First-principles data

At the PBEsol level, Ta at the Σ5 (310)[001] symmetric tilt grain boundary in fcc Cu (1.24 solute atoms per nm²) (remark: the same calculation in r2SCAN missed its lab check) shows a segregation energy at the most stable site, relative to the most stable site in bulk Cu (negative = bound) of -1.10 eV.